Computed values

A neutral Sb-on-Bi antisite in SrZnBiSb (C2/m) (32-atom cell, from the pure elements) was studied in r²SCAN, where its formation energy equals -0.16 eV.

Neutral interstitial F in BeCdSe2 (P-4m2) (32-atom cell, from the pure elements) was studied in r²SCAN, where its formation energy equals -2.14 eV.

Within DFT-LDA, neutral interstitial Zr in ordered Zr0.2Ti0.8S2 (P-3m1) (45-atom cell, from the pure elements) (remark: doubtful: it includes the strain energy of another functional's geometry) is found to have a formation energy of -3.78 eV.

A neutral Cs interstitial in Cs2MgCrH6 (P-3m1) (30-atom cell, from the pure elements) was studied in r²SCAN (remark: doubtful: a label or description may not fit the structure that was computed), where its formation energy equals 2.57 eV.

Within GGA-PBEsol, a neutral Au vacancy (8-fold site) in Au4AgZn2Al (R-3m) (32-atom cell, from the pure elements) is found to have a formation energy of 0.69 eV.

Within r²SCAN, a neutral O vacancy (site 1 of 6) in MgZnSn3O8 (Cm) (26-atom cell, from the pure elements) is found to have a formation energy of 4.33 eV.

A neutral In-on-Al antisite in In5Al2As7 (I-4m2) (28-atom cell, from the pure elements) was studied in r²SCAN, where its formation energy equals 0.41 eV.

A neutral In-on-Hf antisite in Hf6InN (R-3) (32-atom cell, from the pure elements) was studied in OFR2 (remark: doubtful: it includes the strain energy of another functional's geometry), where its formation energy equals 0.75 eV.

Within r2SCAN+rVV10+SOC, a neutral S-on-Se antisite (site 3 of 3) in HfZrSSe3 (P-3m1) (48-atom cell, from the pure elements) (remark: doubtful: it includes the strain energy of another functional's geometry) is found to have a formation energy of -0.47 eV.

Within r²SCAN, a neutral Ca vacancy in Ca6NbO8 (Fm-3m) (30-atom cell, from the pure elements) is found to have a formation energy of 1.12 eV.

Neutral interstitial H in ZrTa2AlC2 (P63/mmc) (48-atom cell, from the pure elements) was studied in r²SCAN, where its formation energy equals 0.25 eV.

A neutral Zn vacancy (next to 3 S and 1 Te) in CdZn2S2Te (P3m1) (24-atom cell, from the pure elements) was studied in PET-MAD-S 1.6+D3(BJ) (machine-learned potential), where its formation energy equals 2.96 eV.

Within HSE, a neutral Ba vacancy in BaPd3Ga4 (P4/mmm) (32-atom cell, from the pure elements) (remark: doubtful: it includes the strain energy of another functional's geometry) is found to have a formation energy of 3.57 eV.

Within r²SCAN, a neutral Se-on-Pb antisite (site 2 of 5) in Mg3Pb5S7Se (Cm) (48-atom cell, from the pure elements) is found to have a formation energy of 2.32 eV.

A neutral Y vacancy (next to 2 Ca and 10 Y) in CaY8 (I4/mmm) (27-atom cell, Y-rich) was studied in GGA-PBEsol, where its formation energy equals 1.56 eV.

A neutral Y vacancy (next to 4 Cu and 4 Pd) in Y3PdCu2 (P4/mmm) (24-atom cell, from the pure elements) was studied in AM05 (remark: doubtful: it includes the strain energy of another functional's geometry), where its formation energy equals 2.35 eV.

Neutral interstitial H in Hf4AlC3 (P63/mmc) (48-atom cell, from the pure elements) was studied in GGA-PBEsol, where its formation energy equals -0.55 eV.

Within r²SCAN, a neutral Pt vacancy (site 4 of 4) in Mg2Pt9Ga (P4/mmm) (24-atom cell, from the pure elements) is found to have a formation energy of 1.17 eV.

Within GGA-PBEsol, neutral interstitial Cu in Y4Sc3InN8 (R3m) (48-atom cell, from the pure elements) is found to have a formation energy of 3.69 eV.

Within r²SCAN, a neutral Zr vacancy in L21 ZrFe2Si (32-atom cell, from the pure elements) is found to have a formation energy of 2.47 eV.

A neutral Co-on-Y antisite in YCoGe (P4/nmm) (24-atom cell, from the pure elements) was studied in r²SCAN, where its formation energy equals 2.51 eV.

Within MS-PBEl, a neutral Si vacancy in Sr2SiS4 (Ama2) (28-atom cell, from the pure elements) (remark: doubtful: it includes the strain energy of another functional's geometry) is found to have a formation energy of 4.66 eV.

A neutral Sn-on-Se antisite in SnSSe (P63mc) (24-atom cell, from the pure elements) was studied in HSE06+D3(BJ) (remark: doubtful: it includes the strain energy of another functional's geometry), where its formation energy equals 1.91 eV.

A neutral Mn-on-Sc antisite in Sc2MnNi2 (C2/m) (30-atom cell, from the pure elements) was studied in BEEF-vdW (remark: doubtful: it includes the strain energy of another functional's geometry), where its formation energy equals 1.07 eV.